DFT results

With DFT (r2SCAN), we obtain for Ba2AgIn2 (space group C2/m) an imaginary part of the dielectric constant due to interband transitions at 0.5 eV of 30, an imaginary part of the dielectric constant due to interband transitions at 0.75 eV of 29, an imaginary part of the dielectric constant due to interband transitions at 1 eV of 27, an imaginary part of the dielectric constant due to interband transitions at 1.25 eV of 27, an imaginary part of the dielectric constant due to interband transitions at 1.5 eV of 27 and an imaginary part of the dielectric constant due to interband transitions at 2 eV of 20.
Calculations on Sr2Au4GaSi3 (space group P-4m2) with DFT (r2SCAN) yield an imaginary part of the dielectric constant due to interband transitions at 3 eV of 8.1 and an imaginary part of the dielectric constant due to interband transitions at 5 eV of 6.2.